[r2SCAN with HSE06 band edges] PbTi2O6 (C2/m), substitutional Tb impurity at the Pb site (remark: further charges may be stable): unpaired electron count excluding 4f shells at charge +2 = 1, unpaired electron count excluding 4f shells at charge -1 = 0.00
[r2SCAN] Y3Ag2Zn9 (Immm), (001) slab, terminated by YAg2Zn over 2 Zn: electron work function = 3.6 eV
[RPA+ on HSE06's orbitals] wurtzite gallium mononitride, W interstitial migration, charge state +3, unpaired electrons: 1 (remark: this method missed its lab check): diffusion barrier in the (0 0 1) plane = 1.45 eV
[r2SCAN with HSE06 band edges] ZnMo2O7 (P2_1), substitutional F impurity at the O site, Wyckoff site 2a, x = 0.25, y = 0.79, z = 0.41: ZPL for capture of a valence-band hole (initial charge state 0) = 3.51 eV, Franck–Condon shift for hole capture at charge 0 = 0.79 eV, average phonon energy ⟨ħω⟩ for hole trapping at a defect of charge 0 = 89 meV, lower-bound estimate of the Huang–Rhys parameter S for hole trapping in charge state 0 = 8.8, ΔEb (classical, nonradiative hole capture, q = 0) = 2.36 eV, luminescence band maximum for radiative capture of a hole by the defect with charge 0 = 2.73 eV
[r2SCAN with HSE06 band edges] silver(I) orthoborate (R-3c), substitutional N impurity at the O site, assuming phase equilibrium with the bulk decomposition products: formation energy (EF = Eg/2) = 4.36 eV
[HSE06] Sr3Cu2O5 (Immm), (110) slab, terminated by Sr3Cu2O3 over 2 O, from the bulk band edges: ionization potential = 4.5 eV
[r2SCAN with HSE06 band edges] Y4Ga2O9 (P2_1/c), substitutional Zr impurity at the Y site, Wyckoff position 4e (0.27, 0.1, 0.8), at the chemical potential limit most favorable to the defect (remark: further charges may be stable): formation energy (EF = Eg/2) = -0.36 eV
[r2SCAN with HSE06 band edges] IGZO (Cmcm), substitutional F impurity at the O site, Wyckoff position 8f (0, 0.24, 0.51), at the chemical potential limit most favorable to the defect: formation energy (EF = Eg/2) = -0.87 eV
[r2SCAN with HSE06 band edges] delta′-strontium metasilicate (P2_1/c), Sr vacancy, Wyckoff position 4e at (0.22, 0.1, 0.13) (remark: further charges may be stable): no. of unpaired e⁻ (charge +2) = 0.00, no. of unpaired e⁻ (charge +1) = 1, no. of unpaired e⁻ (charge -1) = 1, no. of unpaired e⁻ (charge -2) = 0.00
[r2SCAN] Gd3BiO3 (C2/m), neutral Bi vacancy, Bi-rich chemical potentials: E_form = 3.1 eV
[r2SCAN+rVV10 with HSE06 band edges] CdIn4P4Se (R3m), substitutional C impurity at the P site, Wyckoff site 3a, x = 0, y = 0, z = 0.25: (0/-1) thermodynamic transition level above the valence band edge = 0.06 eV, (0/-1) thermodynamic transition level below the conduction band edge = 1.19 eV
[HSE06] alpha-zinc(II) sulfate, (100) slab, terminated by a half-occupied layer of Zn over 3 O, from the bulk band edges: ionization potential = 8.4 eV
[r2SCAN] B35 CoSn, (10-10) slab, terminated by a half-occupied layer of CoSn over Sn: out-of-plane displacement of outer cobalt atoms (positive away from the slab centre) = -0.16 Å, out-of-plane displacement of outer tin atoms (positive away from the slab centre) = 0.01 Å
[r2SCAN] YCuAl (P-62m), (10-10) slab, terminated by Y over Cu: half the trace of the surface stress tensor (tensile positive) = 1.0 N/m
[r2SCAN with HSE06 band edges] tungstia (P2_1/c), Ni at an interstitial site, growth conditions most conducive to defect formation: energy of formation for net charge +4 with the electron chemical potential at the VBM = -6.73 eV, energy of formation for net charge +3 with the electron chemical potential at the VBM = -5.65 eV, energy of formation for net charge +2 with the electron chemical potential at the VBM = -4.52 eV, energy of formation for net charge 0 with the electron chemical potential at the VBM = 0.88 eV
[r2SCAN with HSE06 band edges] hafnium(IV) sulfide (Fd-3m), substitutional Fe impurity at the Hf site (remark: further charges may be stable): no. of unpaired e⁻ (charge +3) = 3, no. of unpaired e⁻ (charge +1) = 3, no. of unpaired e⁻ (charge -1) = 5, no. of unpaired e⁻ (charge -2) = 4
[r2SCAN with HSE06 band edges] barium zirconium oxide (R-3c), substitutional N impurity at the O site (remark: further charges may be stable): emission FWHM at 300 K for electron capture in charge state 0 = 0.64 eV
[r2SCAN+rVV10] MgZnSn2As4 (I-4), small electron polaron (remark: no self-trapped carrier was found): self-trapping energy EST = 0.00 eV
[r2SCAN with HSE06 band edges] SrBe3O4 (P-62c), Li on Be's site, site 4f at 1/3 2/3 0.57 (remark: further charges may be stable): no. of unpaired e⁻ (charge 0) = 1, no. of unpaired e⁻ (charge -1) = 0.00
[r2SCAN+rVV10] Y8C3O (R-3m), (10-17) slab, terminated by 2 Y over 2 Y, 2 C and 2 Y and, on the other side, terminated by 2 Y over 2 Y, CO and 2 Y: averaged surface energy E_surf = 1.58 J/m², mean tensile surface stress averaged over in-plane directions = 1.3 N/m
[r2SCAN+rVV10] CsEuS2 (R-3m), (0001) slab, terminated by a half-occupied layer of Cs over S: surface formation energy = 0.5 J/m²
[r2SCAN] Rb2RuO4 (Pnma), (001) surface, ending in Rb over 2 O: E − E_VBM of occupied surface states = 0.10 eV, half the trace of the surface stress tensor (tensile positive) = 0.1 N/m
[HSE06] SrAu2SnS4 (I222), (011) surface, ending in half a plane of Sr over S, from the bulk band edges: CBM depth below vacuum = 3.2 eV
[DD-RSH-CAM] CuPt2S4 (P2/m), H at an interstitial site: (+1/0) thermodynamic transition level above the valence band edge = 0.84 eV, (+1/0) thermodynamic transition level below the conduction band edge = 0.01 eV
[HSE06] ZrSnF6 (P2/c), (011) surface, ending in F (out of ZrF) over F, F, Zr (out of ZrF) and SnF, from the bulk band edges: ionization potential = 8.4 eV
[r2SCAN with HSE06 band edges] xenotime terbium(III) phosphate, substitutional Mg impurity at the Tb site (remark: further charges may be stable): emission FWHM at 300 K for electron capture in charge state 0 = 0.75 eV
[HSE06] Au2O3 (Fdd2), (101) surface, ending in AuO over O, from the bulk band edges: ionization potential = 7.1 eV
[r2SCAN] BaRuCrAs2 (I4/mmm), randomly substituted solid solution: average magnitude of the local Cr spin moment (atomic spheres) = 3.12 μ_B, average magnitude of the local Ru spin moment (atomic spheres) = 0.16 μ_B
[r2SCAN] caesium tellurate (Pnma), (101) slab, terminated by 2 O over Cs: out-of-plane displacement of outer oxygen atoms (positive away from the slab centre) = -0.16 Å
[HSE06] magnesium thioaluminate (R-3m): computed electronic band gap of a single layer = 3.06 eV
[HSE06] cuprite (red copper oxide), substitutional Mg impurity at the Cu site next to a substitutional N impurity at the O site (remark: Mg_Cu–N_O(0) has rearranged away from the named sites): binding energy of the complex for EF at midgap (positive = bound) = 1.10 eV, binding energy of the complex for neutral pair from neutral constituents (positive = bound) = 2.05 eV
[r2SCAN+rVV10] 2H-MoSe2 (P63/mmc): atomic volume = 21 Å³/atom